First-principles data

| Crystal | Case | Functional | Remark | ⁷¹Ga quadrupole coupling constant (C_Q) [MHz] | Asymmetry η_Q of the quadrupole coupling tensor |
|---|---|---|---|---|---|
| reduced-density amorphous InGaZnO4 (ρ = 5.24 g cm⁻³) | Ga atom (bonded to 5 O at 1.88 to 1.96 Å), defect-free, quenched sample 2 | r²SCAN | such values missed their lab check; a learned potential made the glass | 13.7 | 0.39 |